Simulation summary

Within PBEsol ΔSCF on r2SCAN+rVV10 geometries, a C atom (in C12H33HfN4; bonded to 3 H and N; C-N 1.48 Å) of reacted Hf(NEtMe)4 (turned into C12H33HfN4 (with H from the slab, on O)) on amorphous SiO₂ surface at a coverage of 4.1 OH per nm² (θ = 0.69 nm⁻²) (remark: its lab check passed, but had no case like this; one small patch, and a learned potential made the glass; the surface is metastable, as it has a lower form; other products may be lower) is found to have a core-level C 1s binding energy (from the vacuum level of the adsorbate-free surface, calibrated to one measured line) of 290.55 eV.
An O atom (bonded to 2 In, 1 Ga and 1 Zn at 1.85 to 2.32 Å) in amorphous-phase InGaZnO₄ (defect-free, melt-quenched sample 8) was studied in LAK on r2SCAN geometries (remark: such values missed their lab check; a learned potential made the glass), where its quadrupole coupling C_Q of ¹⁷O equals 2.57 MHz.